Mo3Se8Ta (P-6m2, #187), (0001) biaxial strain, ε = -0.8% by DFT (LDA) => computed VBM–CBM gap 0.0 eV
NbO5V (P4/nmm, #129), uniaxial strain ∥ [001]: +2%, transverse dimensions constant by evGW@r²SCAN => computed VBM–CBM gap 4.1 eV
Al2As4In5N3 (R3m, #160) by hybrid DFT (HSE06) => computed VBM–CBM gap 0.0 eV
BrCl3GaNa (Cm, #8) by PBE0 => computed VBM–CBM gap 6.1 eV
ordered GeS0.5Se1.5, 2D form by DFT-PBEsol => computed VBM–CBM gap 0.0 eV
Li2WF6 (P-31c) by DFT (r2SCAN) => computed VBM–CBM gap 0.0 eV
Pb4Sc2Y (Immm, #71) by DFT-PBEsol => computed VBM–CBM gap 0.0 eV
α-quartz GeO2, -2% axial strain in the [0001] direction by DD-r²SCANH => computed VBM–CBM gap 7.4 eV; vs experiment: unstrained GeO2 (hexagonal, quartz type, P3121): band gap = 6.6 eV
ZrSHCl (R3m) by HSE06+D3(BJ) => computed VBM–CBM gap 3.0 eV
CoMo4NiRu6 (Cm, #8), +0.75% axial strain in the [001] direction by HISS => computed VBM–CBM gap 0.0 eV
AsGa3In2P4 (Cm, #8), uniaxial strain ∥ [100]: +2%, transverse dimensions constant by DFT (r2SCAN) => computed VBM–CBM gap 1.0 eV
ferroelectric LiO3Ta by HSE06@PBE => computed VBM–CBM gap 5.7 eV; vs experiment: band gap = 4.7 eV
BiF5N2 (Immm, #71), (100) biaxial strain, ε = +3% by GW (G₀W₀@r²SCAN) => computed VBM–CBM gap 6.8 eV
Al2O6Te (P-31m, #162), (11-20) biaxial strain, ε = -1.5% by HSE03 => computed VBM–CBM gap 3.7 eV
Pt3SSe3Te2 (Cm), +2% biaxial strain in the (001) plane by rev-vdW-DF2 => computed VBM–CBM gap 0.0 eV
Au2KP (I-42d, #122) by B3LYP => computed VBM–CBM gap 1.9 eV
GeMgN4Sc2 (I-42m, #121), uniaxial strain ∥ [100]: -1.5%, transverse dimensions constant by hybrid DFT (HSE06) => computed VBM–CBM gap 4.1 eV
InGa3P4 (P3m1), -1% biaxial strain in the (10-10) plane by hybrid DFT (HSE06) => computed VBM–CBM gap 1.7 eV
Ag7Cd (Fmmm, #69) by r²SCAN+SOC => computed VBM–CBM gap 0.0 eV
Al6S3Se2Te (P3m1, #156) by HSE06+D3 => computed VBM–CBM gap 1.0 eV
NiTa (Pm-3m, #221), in the unit cell of TaCu by optB88-vdW => computed VBM–CBM gap 0.0 eV
MgSe3TeZn3 (P3m1, #156) by hybrid DFT (HSE06) => computed VBM–CBM gap 1.6 eV
C3BrN (P21/m), at 3 GPa by DD-r²SCANH => computed VBM–CBM gap 5.2 eV
LaAlSe3 (R-3c) by MS1 => computed VBM–CBM gap 1.0 eV